[r²SCAN] ScRh₄Ga₃ (R3̄m, rhombohedral), Va_{Ga}× defect (14-fold site), 32-atom host supercell, chemical potentials taken from the elemental phases: formation energy = 2.1 eV
[LDA] Ca₂Zn₃Ga₄Al (P4̄m2, tetragonal), Zn_{Ga}× defect (site 2 of 3), 40-atom host supercell, chemical potentials taken from the elemental phases (remark: doubtful: it includes the strain energy of another functional's geometry): formation energy = 0.2 eV
[r²SCAN] ZrTi₃Fe₄ (P4/mmm, tetragonal), Zr_{Ti}× defect (site 2 of 3), 32-atom host supercell, chemical potentials taken from the elemental phases: formation energy = 0.7 eV
[PET-OMAD-S (machine-learned potential)] NbMoSi (Pnma, orthorhombic), Va_{Si}× defect, 24-atom host supercell, chemical potentials taken from the elemental phases: formation energy = 3.4 eV
[GGA-PBEsol] VTaO₄ (I4̄m2, tetragonal), Va_{V}× defect, 30-atom host supercell, chemical potentials taken from the elemental phases: formation energy = 1.9 eV
[r²SCAN+SOC] BaAu₃Si (I4mm, tetragonal), Baᵢ× defect, 25-atom host supercell, chemical potentials taken from the elemental phases (remark: doubtful: it includes the strain energy of another functional's geometry): formation energy = 2.1 eV
[BEEF-vdW] Ti₆C₅F (C2/m, monoclinic), Va_{Ti}× defect (site 1 of 2), 36-atom host supercell, chemical potentials taken from the elemental phases (remark: doubtful: it includes the strain energy of another functional's geometry): formation energy = 5.9 eV
[r²SCAN] double perovskite Ca₂FeOsO₆, Ca_{Fe}× defect, 40-atom host supercell, chemical potentials taken from the elemental phases: formation energy = -2.3 eV
[GGA-PBEsol] Hf₅ZrTi₂N₄ (P1, triclinic), Hf_{Ti}× defect, 36-atom host supercell, chemical potentials taken from the elemental phases: formation energy = 0.2 eV
[vdW-DF3-opt2] Hf₂TaNb₃C₆ (P3̄m1, trigonal), Va_{C}× defect (next to 3 Hf and 3 Nb), 48-atom host supercell, chemical potentials taken from the elemental phases (remark: doubtful: it includes the strain energy of another functional's geometry): formation energy = 1.1 eV
[r²SCAN] Ba2Pd6SnP (R-3m), neutral Pd vacancy, 30-atom cell, from the pure elements: formation energy = 1.1 eV
[SevenNet-0 (machine-learned potential)] Ga₄Al₂P₅As (P3m1, trigonal), Va_{Ga}× defect (site 2 of 4), 36-atom host supercell, chemical potentials taken from the elemental phases: formation energy = 3.1 eV
[GGA-PBEsol] Ga₇P₃AsSb₃ (Cm, monoclinic), Oᵢ× defect, 42-atom host supercell, chemical potentials taken from the elemental phases: formation energy = -2.1 eV
[LDA] Ga₃BN₂As₂ (Cm, monoclinic), Va_{As}× defect (next to 2 B and 2 Ga), 32-atom host supercell, chemical potentials taken from the elemental phases (remark: doubtful: it includes the strain energy of another functional's geometry): formation energy = 2.5 eV
[PET-MAD-S 1.6+D3(BJ) (machine-learned potential)] Ga₆AlAs₆Sb (R3m, rhombohedral), Va_{Ga}× defect (site 6 of 6), 42-atom host supercell, chemical potentials taken from the elemental phases: formation energy = 2.5 eV
[LDA] PbMn₂I₆ (C2/m, monoclinic), Pb_{I}× defect (next to 1 Mn and 2 Pb), 36-atom host supercell, chemical potentials taken from the elemental phases (remark: doubtful: it includes the strain energy of another functional's geometry): formation energy = 3.3 eV
[PET-OMat-S (machine-learned potential)] Ge₃Si₇ (I4̄m2, tetragonal), Va_{Si}× defect (site 2 of 4), silicon-rich, 50 atoms/cell: formation energy = 3.6 eV
[GGA-PBEsol] FeNi₃B₂ (C2, monoclinic), Va_{B}× defect (next to 2 B, 4 Fe and 4 Ni), 36-atom host supercell, chemical potentials taken from the elemental phases: formation energy = 1.5 eV
[mBEEF] WRh₇ (Fm3̄m, cubic), Bᵢ× defect, rhodium-rich, 32 atoms/cell (remark: doubtful: it includes the strain energy of another functional's geometry): formation energy = 0.0 eV
[PET-OMat-S (machine-learned potential)] Nb3N2 (R-3c), neutral Nb vacancy, 40-atom cell, Nb-rich: formation energy = 1.7 eV
[HSE06] CrTi₂ZrN₄ (P4/mmm, tetragonal), Ti_{Zr}× defect, 32-atom host supercell, chemical potentials taken from the elemental phases (remark: doubtful: it includes the strain energy of another functional's geometry): formation energy = -0.3 eV
[HSE06] Mg₁₄GaSn (Amm2, orthorhombic), Ga_{Mg}× defect (site 2 of 7), 32-atom host supercell, chemical potentials taken from the elemental phases (remark: doubtful: it includes the strain energy of another functional's geometry): formation energy = -0.2 eV
[PET-MAD-S 1.6 (machine-learned potential)] IrGe₂ (C2/m, monoclinic), Va_{Ir}× defect, germanium-rich, 36 atoms/cell: formation energy = 1.2 eV
[HSE06] Hf₄NbC₂N₃ (I4mm, tetragonal), Va_{C}× defect (next to 2 Hf and 4 Nb), 50-atom host supercell, chemical potentials taken from the elemental phases (remark: doubtful: it includes the strain energy of another functional's geometry): formation energy = 0.7 eV
[PET-OMat-S (machine-learned potential)] Ti₃TaWC₅ (R3m, rhombohedral), Va_{Ta}× defect, 40-atom host supercell, chemical potentials taken from the elemental phases (remark: doubtful: the cell's symmetry or starting geometry may have kept it from a lower structure): formation energy = 5.9 eV
[PET-OMAD-S (machine-learned potential)] TaIr₇ (Fm3̄m, cubic), Va_{Ta}× defect, iridium-rich, 32 atoms/cell: formation energy = 0.8 eV
[r²SCAN+rVV10] La₂Co₃NiSi₄ (P4̄m2, tetragonal), Va_{Co}× defect (site 1 of 3), 30-atom host supercell, chemical potentials taken from the elemental phases (remark: doubtful: it includes the strain energy of another functional's geometry): formation energy = 1.6 eV
[GGA-PBEsol] Zr₆RhAl₂ (P6̄2m, hexagonal), Hᵢ× defect, 27-atom host supercell, chemical potentials taken from the elemental phases: formation energy = -0.8 eV
[LDA] TiCoSi (P4/nmm, tetragonal), Ti_{Si}× defect, 24-atom host supercell, chemical potentials taken from the elemental phases (remark: doubtful: it includes the strain energy of another functional's geometry): formation energy = 2.7 eV
[mBEEF] K₂SnSe₃ (P1̄, triclinic), Snᵢ× defect, 36-atom host supercell, chemical potentials taken from the elemental phases (remark: doubtful: it includes the strain energy of another functional's geometry): formation energy = 1.2 eV
[HSE06] Ti8C4NO3 (R-3m), neutral O vacancy, 32-atom cell, from the pure elements (remark: doubtful: it includes the strain energy of another functional's geometry): formation energy = 4.4 eV
[r²SCAN] Sr₄Pt₃Ga (Pmm2, orthorhombic), Va_{Sr}× defect (next to 6 Pt), 32-atom host supercell, chemical potentials taken from the elemental phases: formation energy = 3.1 eV